Calculated properties

Task: estimate the G0W0+BSE result for K4H2ClBr [P2/m] (at 8 GPa).
Answer: electron–hole binding energy of the lowest direct excitonic state 0.952 eV, first bright exciton energy E_X 6.405 eV and RI at 589 nm (incl. excitons) 1.729

Task: estimate the HSE06+BSE result for α-ZrNCl [Pmmn].
Answer: electron–hole binding energy of the lowest direct excitonic state 0.399 eV and first bright exciton energy E_X 2.531 eV

Q: What does HSE06+BSE give for BaCu3O4 [Cmmm] (+4.5% uniaxial strain along [001])?
A: The electron–hole binding energy of the lowest direct excitonic state is 0.824 eV and the first bright exciton energy E_X is 2.850 eV.

Q: What does HSE06+BSE give for monoclinic lutetium dititanate [C2/m] (remark: doubtful)?
A: The electron–hole binding energy of the lowest direct excitonic state is 1.086 eV, the first bright exciton energy E_X is 4.596 eV and the RI at 589 nm (incl. excitons) is 2.080.

Q: What does HSE06+BSE give for rhombohedral MgCaO2 [R-3m] (-2.4% biaxial strain in the (0001) plane, other dimensions held)?
A: The electron–hole binding energy of the lowest direct excitonic state is 0.513 eV, the first bright exciton energy E_X is 6.001 eV and the RI at 589 nm (incl. excitons) is 1.952.

Q: What does HSE06+BSE give for monoclinic LuH2S2Cl [P21/m] (remark: doubtful)?
A: The electron–hole binding energy of the lowest direct excitonic state is 0.687 eV and the RI at 589 nm (incl. excitons) is 2.196.

Task: estimate the HSE06+BSE result for tetragonal AlB4N5 [I-4m2] (at 2.5 GPa).
Answer: electron–hole binding energy of the lowest direct excitonic state 0.383 eV and RI at 589 nm (incl. excitons) 2.150

Task: estimate the HSE06+BSE result for monoclinic Fr2AsOCl3F2 [Cm].
Answer: electron–hole binding energy of the lowest direct excitonic state 2.387 eV and first bright exciton energy E_X 2.683 eV